wurtzite AlN [P63mc], W on Al's site, charge 0, spin 3/2, about Cs symmetry, nucleus: Al with 4 N at 1.86 to 1.90 Å, 3.31 Å from the atom with the most spin, mean of 2 alike
functional: DD-PBE0 on HSE06 geometries
remark: the ground state is unsure; the isotropic part lacks core polarization
isotropic ²⁷Al HFCC: 6.75 MHz
b(²⁷Al) = (A$_{∥}$ − A$_{iso}$)/2: 0.49 MHz

α-Al2O3 [R-3c], interstitial Ta, charge +1, spin 1, about S6 symmetry, nucleus: Al with 6 O at 1.79 to 2.23 Å, 2.3 Å from the atom with the most spin, mean of 2 alike
functional: hybrid DFT (HSE06)
remark: the isotropic part lacks core polarization
isotropic ²⁷Al HFCC: -27.4 MHz
b(²⁷Al) = (A$_{∥}$ − A$_{iso}$)/2: 0.28 MHz